formula & system & method & remark & pre-reactive complex energy relative to the separated reactants (free molecule and empty glass) [eV] \\
\hline
amorphous As2Se3 & reaction Se-Se + HCl → Se-Cl + H-Se of one molecule with one Se-Se bond, at one 2.35 Å bond picked for a low transition state and for a low product, with the attacked Se bonded to 1 Se and 1 As, and the leaving Se to 1 Se and 1 As at an angle of 92° to the bond & PBE0-D3(BJ) on r2SCAN+rVV10 geometries & not checked against measurements; a learned potential made the glass & 0.03 \\